Formula & Space group & System & Theory & Remark & Result \\
\hline
Hf₄Ti₁₅MnNb₄N₂₄ & I4mm & - & r²SCAN & doubtful & average DOS within approximately ±0.4 eV of the Fermi level 0.402 states/eV per atom \\
CeO (cerium monoxide) & Fm3̄m & (001)-oriented surface, 12.3 Å film & HSE03 & - & vacuum work function 2.1 eV \\
Au₄Zn & R3̄m & (0001)-oriented surface, 11.4 Å film & MACE-MPA-0 (machine-learned potential) & - & surface energy σ 0.6 J m-2 \\
Cs₃CoH₆ & Fm3̄m & (110)-oriented surface, 12.4 Å film & PBEsol+DMFT & - & largest lasting magnetic moment of any d shell in the paramagnetic regime 0.018 μB; maximum instantaneous local moment of a d shell 1.193 μB \\
MoFe₂Pt₃ & P4/mmm & - & GGA-PBEsol & - & V/N 14 Å^3/atom \\
MgBeZn₂Te₄ & P3m1 & (112̄0)-oriented surface, 6.4 Å film & GGA-PBEsol & - & EA 3.6 eV \\
TiAl₂ & Cmmm & substitutional ruthenium impurity at the titanium site (Ru_Ti), 1 in 12 & r2SCAN+D3(BJ) & doubtful: it includes the strain energy of another functional's geometry & substitutional energy 0.4 eV \\
BaLaAgS₃ & P2₁/m & (010)-oriented surface, 8.5 Å film & GGA-PBEsol & - & surface energy σ 0.8 J m-2 \\
Hf₅In₃ & - & (110) surface slab, about 11 Å thick ({100} on the underlying cubic axes), with Mg for the outermost In & GGA-PBEsol & - & mean nearest-neighbour (NN) spacing 2.999 Å; thickness between the outermost atoms 8.964 Å; first-neighbor distance from a substitutional site to the film's host atoms 3.054 Å \\
Rh₄As₄TeSe₃ & R3 & - & r²SCAN & - & aggregate shear-wave velocity V_S 3.298 km/s; Debye temperature Θ_D from the average sound velocity 413.0 K \\
Sr₃Cu₂Fe₂As₄ & P3̄m1 & - & TASK & - & average DOS within approximately ±0.4 eV of the Fermi level 0.317 states/eV per atom; spin polarisation near the Fermi level -21.68 %; maximum atom-resolved spin moment 3.291 μB \\
chalcopyrite cadmium germanium diphosphide & - & substitutional tin impurity at the phosphorus site (Sn_P), 1 in 16 & GGA-PBEsol & doubtful & net spin magnetic moment per cell 0.104 μB; maximum atom-resolved spin moment 0.017 μB \\
SnGe₅ & P2₁ & neutral hydrogen interstitial (Hᵢ), 24-atom cell & r²SCAN & - & maximum atomic displacement in the host lattice 0.635 Å \\
Mg₅STe₄ & I4̄m2 & - & r²SCAN & - & V/N 31 Å^3/atom \\
Ba₂AuIn₃Al₄ & P4̄m2 & neutral indium on the aluminum site (In_Al) (site 2 of 3), 30-atom cell & GGA-PBEsol & - & average DOS within approximately ±0.4 eV of the Fermi level 0.366 states/eV per atom \\
La4Au3Ag & Pm & Zn substituting for Ag, 1 in 4 & HSE & - & average DOS within approximately ±0.4 eV of the Fermi level 0.699 states/eV per atom \\
CsHg2InTe4 & I222 & neutral Cs vacancy, 32-atom cell & r²SCAN & - & mean outward NN displacement Δr around the defect -0.025 Å; maximum atomic displacement in the host lattice 0.055 Å \\
Mn₃WO₆ & R3 & neutral oxygen vacancy (V_O) (site 2 of 2), 40-atom cell, from the pure elements & r2SCAN+rVV10 & doubtful: it includes the strain energy of another functional's geometry & E_form 5.4 eV \\
BaSrAl4O8 & P1 & - & GAM & - & Debye temperature Θ_D from the average sound velocity 437.0 K \\
ZrSeTe & - & neutral Te-on-Se antisite in a sheet, 48-atom cell & GGA-PBEsol & - & theoretical E_LUMO − E_HOMO 0.000 eV \\
Zr₂BiO₂ & I4/mmm & neutral zirconium on the bismuth site (Zr_Bi), 25-atom cell & WC & - & average DOS within approximately ±0.4 eV of the Fermi level 0.481 states/eV per atom \\
Pd₂AgSn₂ & P3̄m1 & (101̄0)-oriented surface, 11.8 Å film & MS-B86bl & - & vacuum work function 4.4 eV \\
Zr₄GaSi & I422 & - & GGA-PBEsol & - & average DOS within approximately ±0.4 eV of the Fermi level 0.834 states/eV per atom; Voigt–Reuss–Hill shear modulus 78.01 GPa; E_Hill 193.5 GPa; C11 197.8 GPa; C12 84.31 GPa; C13 82.30 GPa \\
CoPt₂Cu & P4/mmm & - & LDA & - & total magnetic moment per atom 0.6 μ_B/atom \\